compound; symmetry; system; theory; remark; result
HfO2 (monoclinic, (001) orientation) on SiO2 (amorphous); -; "Hf atom (bonded to 6 O at 2.00 to 2.67 Å and 1 H at 2.15 Å; bonded to the added H; 1.2 Å into the monoclinic HfO2 from the interface) at an O vacancy with added 2 H (charge +2; 0.1 Å into the monoclinic HfO2 from the interface) in a stack"; HSE06 ΔSCF; "atoms' shifts narrowly missed their lab check; one small model of the interface; the frozen core made Hf's shifts 21% too large in test molecules"; Hf 4f core-level shift relative to the mean binding energy inside the defect-free monoclinic HfO2 1.31 eV
HfO2/SiO2 on a (110)-oriented silicon substrate; -; "Hf atom (bonded to 5 O at 1.91 to 2.17 Å; 2.3 Å into the amorphous HfO2 from the SiO2/HfO2 interface nearest the channel's upper face) in a stack"; HSE06 ΔSCF; "atoms' shifts narrowly missed their lab check; one small model of the interface; a final state kept from drawing electrons into an empty level; the frozen core made Hf's shifts 21% too large in test molecules"; EB − ⟨EB⟩ for Hf 4f (average taken inside the amorphous HfO2) 0.19 eV
amorphous HfO2 on amorphous Al2O3; -; "Hf atom (bonded to 1 H at 1.90 Å and 7 O at 2.00 to 2.73 Å; bonded to the added H; 1.1 Å into the amorphous HfO2 from the interface) at interstitial H (charge -1; 0.1 Å into the amorphous HfO2 from the interface) in a stack"; HSE06 ΔSCF; "atoms' shifts narrowly missed their lab check; one small model of the interface; includes a wider rearrangement of the stack; the frozen core made Hf's shifts 21% too large in test molecules"; ΔBE(Hf 4f) vs. the interior mean of defect-free amorphous HfO2 -0.20 eV
amorphous HfO2 between TiN(001) electrodes with 5.2 more O per nm²; -; "Hf atom (bonded to 7 O at 2.07 to 2.24 Å and 1 N at 2.73 Å; bonded to the added O; 2.6 Å into the amorphous HfO2 from the electrode's outer plane) at interstitial O (1.8 Å into the amorphous HfO2 from the electrode's outer plane) in a stack"; LAK ΔSCF on r2SCAN geometries; "atoms' shifts narrowly missed their lab check; one small model of the interface; the stack has a lower, rebuilt form; includes a wider rearrangement of the stack; atoms move off their sites; the shift's zero is unsure by a few tenths of an eV; the frozen core made Hf's shifts 21% too large in test molecules"; Hf 4f CLS vs. the mean BE 3–5.5 Å from the metal in defect-free a-HfO2 -0.20 eV
amorphous InGaZnO4 capped with amorphous HfO2; -; "Hf atom (bonded to 6 O at 2.02 to 2.27 Å and 1 F at 2.19 Å; bonded to the added F; 2.2 Å into the amorphous HfO2 from the interface) at an O vacancy with added 2 F (charge +2; 0.9 Å into the amorphous HfO2 from the interface) in a stack"; r2SCAN ΔSCF on HSE06 geometries; "atoms' shifts narrowly missed their lab check; one small model of the interface; includes a wider rearrangement of the stack; atoms move off their sites; the frozen core made Hf's shifts 21% too large in test molecules"; Hf 4f core-level shift relative to the same atom in the defect-free structure 0.26 eV
amorphous HfO2 film on a monolayer of MoS2; -; "Hf atom (bonded to 6 O at 1.99 to 2.27 Å; 2.6 Å from the defect's centre; 5.1 Å into the amorphous HfO2 from the interface) at interstitial H (charge +1; 5.9 Å into the amorphous HfO2 from the interface) in a stack"; PBEsol ΔSCF on HSE06+D3(BJ) geometries; "atoms' shifts narrowly missed their lab check; one small model of the interface; the frozen core made Hf's shifts 21% too large in test molecules"; "ΔBE(Hf 4f) vs. the interior mean of defect-free amorphous HfO2 0.18 eV; initial-state (IS) core-level shift ΔEIS of Hf 4f, with the mean binding energy inside the defect-free amorphous HfO2 taken as zero 0.13 eV; core-hole screening part of the hafnium 4f XPS peak shift from the mean position inside the defect-free amorphous HfO2 layer 0.05 eV"
monoclinic HfO2; P21/c; interstitial F next to interstitial F, charge -2, atom: Hf with 7 O at 2.05 to 2.30 Å and 1 F at 2.14 Å, 2.1 Å from the defect; r2SCAN ΔSCF; "such values missed their lab check, which had only other elements; the frozen core may make Hf's shifts 10 to 20% too large"; "Hf 4f binding energy shift with respect to the pristine bulk -0.38 eV; initial-state contribution to the Hf 4f core-level shift relative to the perfect crystal -0.36 eV; final-state term of the Hf 4f CLS (referenced to the defect-free bulk) -0.02 eV"
ordered Hf0.5Zr0.5O2; Pc, No. 7; C substitutional on O complexed with a F substitutional on O, polar orthorhombic phase, Hf and Zr in alternate (001) planes, charge -1, on the O site with 2 Hf at 2.12 to 2.24 Å and 2 Zr at 2.15 to 2.26 Å and the O site with 2 Zr at 2.03 to 2.16 Å and 1 Hf at 2.13 Å, atom: Hf with 5 O at 2.08 to 2.20 Å, 1 C at 2.15 Å and 1 F at 2.27 Å, 2.1 Å from the defect; PBEsol ΔSCF on r2SCAN geometries; "such values missed their lab check, which had only other elements; the frozen core may make Hf's shifts 10 to 20% too large"; Hf 4f binding energy shift with respect to the pristine bulk -0.74 eV
amorphous In3GaZn2O8 capped with amorphous HfO2; -; "Hf atom (bonded to 6 O at 2.00 to 2.23 Å; 0.1 Å into the amorphous HfO2 from the interface) in a stack"; r2SCAN ΔSCF on HSE06 geometries; "atoms' shifts narrowly missed their lab check; one small model of the interface; the frozen core made Hf's shifts 21% too large in test molecules"; EB − ⟨EB⟩ for Hf 4f (average taken inside the amorphous HfO2) -0.15 eV
amorphous HfO2 film on a monolayer of WS2; -; "Hf atom (bonded to 7 O at 2.03 to 2.30 Å; 2.3 Å into the amorphous HfO2 from the interface) in a stack"; PBEsol ΔSCF on HSE06+D3(BJ) geometries; "atoms' shifts narrowly missed their lab check; one small model of the interface; the frozen core made Hf's shifts 21% too large in test molecules"; "EB − ⟨EB⟩ for Hf 4f (average taken inside the amorphous HfO2) 0.07 eV; initial-state Hf 4f core-level shift with respect to the average line position inside the a-HfO2 0.12 eV; ΔBE(Hf 4f) from final-state screening (vs. a-HfO2 interior average) -0.05 eV"
HfO2 on Si(001); -; "Hf atom (bonded to 5 O at 2.04 to 2.21 Å and 1 Si at 2.93 Å; 1.9 Å from the defect's centre; 2.5 Å into the amorphous HfO2 from the interface) at an O vacancy (charge 0; 0.9 Å into the amorphous HfO2 from the interface) in a stack"; HSE06 ΔSCF; "atoms' shifts narrowly missed their lab check; one small model of the interface; the frozen core made Hf's shifts 21% too large in test molecules"; ΔBE(Hf 4f) vs. the interior mean of defect-free amorphous HfO2 -0.22 eV
amorphous InGaZn4O7 capped with amorphous HfO2; -; "Hf atom (bonded to 7 O at 2.04 to 2.63 Å; 3.1 Å into the amorphous HfO2 from the interface) in a stack"; HSE06 ΔSCF; "atoms' shifts narrowly missed their lab check; one small model of the interface; the frozen core made Hf's shifts 21% too large in test molecules"; EB − ⟨EB⟩ for Hf 4f (average taken inside the amorphous HfO2) -0.13 eV
α-quartz SiO2; P3221; Hf on Si's site next to a vacancy of Si, charge 0, atom: Hf with 6 O at 1.89 to 2.77 Å, part of the defect; HSE06 ΔSCF on r2SCAN geometries; "such values missed their lab check, which had only other elements; the frozen core may make Hf's shifts 10 to 20% too large"; Hf 4f XPS chemical shift vs. Hf on the Si site (q = 0) 0.51 eV
HfO2 on GaN(0001); -; "Hf atom (bonded to 5 O at 2.01 to 2.28 Å and 1 N at 2.25 Å; 1.1 Å into the amorphous HfO2 from the interface at the N face (000-1) of GaN) in a stack"; PBEsol ΔSCF on HSE06 geometries; "atoms' shifts narrowly missed their lab check; one small model of the interface; the frozen core made Hf's shifts 21% too large in test molecules"; "EB − ⟨EB⟩ for Hf 4f (average taken inside the amorphous HfO2) -0.19 eV; initial-state Hf 4f core-level shift with respect to the average line position inside the a-HfO2 -0.09 eV; ΔBE(Hf 4f) from final-state screening (vs. a-HfO2 interior average) -0.10 eV"
Pt/a-HfO2/Pt junction with (111)-oriented electrodes; -; "Hf atom (bonded to 4 O at 1.94 to 2.14 Å and 1 Pt at 2.63 Å; 2.3 Å into the amorphous HfO2 from the electrode's outer plane) in a stack"; r2SCAN ΔSCF; "atoms' shifts narrowly missed their lab check; one small model of the interface; the stack has a lower, rebuilt form; the shift's zero is unsure by a few tenths of an eV; the frozen core made Hf's shifts 21% too large in test molecules"; hafnium 4f binding energy minus its average over the amorphous HfO2 region 3 to 5.5 Å away from the metal -0.61 eV
m-HfO2(010) between two Mo(110) contacts (5.6 extra O/nm²); -; "Hf atom (bonded to 6 O at 2.02 to 2.19 Å and 1 Mo at 3.65 Å; 2.0 Å from the defect's centre; 3.1 Å into the monoclinic HfO2(010) from the electrode's outer plane) at an O vacancy (1.9 Å into the monoclinic HfO2(010) from the electrode's outer plane) in a stack"; r2SCAN ΔSCF; "atoms' shifts narrowly missed their lab check; one small model of the interface; the frozen core made Hf's shifts 21% too large in test molecules"; Hf 4f core-level shift relative to the same atom in the defect-free structure -0.13 eV
HfO2/Ge(001); -; "Hf atom (bonded to 5 O at 1.94 to 2.22 Å; 2.4 Å into the amorphous HfO2 from the interface) in a stack"; r2SCAN ΔSCF on HSE06 geometries; "atoms' shifts narrowly missed their lab check; one small model of the interface; the frozen core made Hf's shifts 21% too large in test molecules"; EB − ⟨EB⟩ for Hf 4f (average taken inside the amorphous HfO2) -0.42 eV
IGZO; P2/m, No. 10; Hf substitutional on In complexed with an O self-interstitial, Ga and Zn ordered in rows, charge -1, on the O site with 1 Zn at 1.98 Å and 3 In at 2.15 to 2.17 Å and the In site with 6 O at 2.15 to 2.21 Å, atom: Hf with 7 O at 2.04 to 2.26 Å, part of the defect; HSE06 ΔSCF on r2SCAN geometries; "such values missed their lab check, which had only other elements; the frozen core may make Hf's shifts 10 to 20% too large"; Hf 4f XPS chemical shift vs. Hf on the Ga site (q = +1) -0.77 eV
amorphous In2O3 capped with amorphous HfO2; -; "Hf atom (bonded to 6 O at 1.96 to 2.47 Å; 3.4 Å from the defect's centre; 1.0 Å into the amorphous HfO2 from the interface) at an O vacancy with added NH (charge +2; 1.3 Å into the amorphous In2O3 from the interface) in a stack"; PBEsol ΔSCF on HSE06 geometries; "atoms' shifts narrowly missed their lab check; one small model of the interface; includes a wider rearrangement of the stack; the frozen core made Hf's shifts 21% too large in test molecules"; "ΔBE(Hf 4f) vs. the interior mean of defect-free amorphous HfO2 0.06 eV; initial-state (IS) core-level shift ΔEIS of Hf 4f, with the mean binding energy inside the defect-free amorphous HfO2 taken as zero 0.14 eV; core-hole screening part of the hafnium 4f XPS peak shift from the mean position inside the defect-free amorphous HfO2 layer -0.08 eV"
HfO2/Ga-terminated GaAs(001); -; "Hf atom (bonded to 6 O at 2.02 to 2.19 Å; 6.1 Å into the amorphous HfO2 from the interface) in a stack"; PBEsol ΔSCF on HSE06 geometries; "atoms' shifts narrowly missed their lab check; one small model of the interface; the frozen core made Hf's shifts 21% too large in test molecules"; "EB − ⟨EB⟩ for Hf 4f (average taken inside the amorphous HfO2) -0.05 eV; initial-state Hf 4f core-level shift with respect to the average line position inside the a-HfO2 -0.04 eV; ΔBE(Hf 4f) from final-state screening (vs. a-HfO2 interior average) -0.01 eV"
m-HfO2(010) between two W(110) contacts (5.6 extra O/nm²); -; "Hf atom (bonded to 6 O at 2.01 to 2.30 Å and 1 N at 2.26 Å; bonded to the added N; 2.7 Å into the monoclinic HfO2(010) from the electrode's outer plane) at interstitial N (1.7 Å into the monoclinic HfO2(010) from the electrode's outer plane) in a stack"; r2SCAN ΔSCF; "atoms' shifts narrowly missed their lab check; one small model of the interface; atoms move off their sites; without the defect, a final state screened by an electron from the metal, up to 1 eV under the poorly screened one; a final state screened by an electron from the metal, up to 1 eV under the poorly screened one; the frozen core made Hf's shifts 21% too large in test molecules"; Hf 4f core-level shift relative to the same atom in the defect-free structure -0.18 eV
Hf0.5Zr0.5O2/SiO2 on a (001)-oriented silicon substrate; -; "Hf atom (bonded to 6 O at 1.99 to 2.23 Å; at the SiO2/Hf0.5Zr0.5O2 interface nearest the channel's lower face) in a stack"; HSE06 ΔSCF; "atoms' shifts narrowly missed their lab check; one small model of the interface; a final state kept from drawing electrons into an empty level; the frozen core made Hf's shifts 21% too large in test molecules"; EB − ⟨EB⟩ for Hf 4f (average taken inside the amorphous Hf0.5Zr0.5O2) 0.01 eV